Calculated properties

HSE06 run on AgAsN₂ (#122) finished: calculated band gap = 1.9 eV